Computed values

Crystal & Symmetry & Case & Theory & Isotropic surface stress f (tensile positive) [N/m] \\
\hline
SmPdSb & P63/mmc & (11-24) surface, ending in SmPdSb over SmPdSb & r²SCAN & 1.0 \\
wurtzite-stannite CZTS & - & (210) surface plane, top layer Cu2ZnSnS4, then Cu2ZnSnS4 & r²SCAN & 0.4 \\